Calculated properties

| Compound | Symmetry | Theory | net magnetization [μ_B/atom] |
|---|---|---|---|
| MgRuAl | Pmmm | HSE06 | 0.13 |
| Co2In3 | No. 164 | AM05 | 0.14 |
| Hf2FeCu | No. 225 | HLE17 | 0.05 |
| Rh3NiGa2 | Cmmm | PBEsol | 0.16 |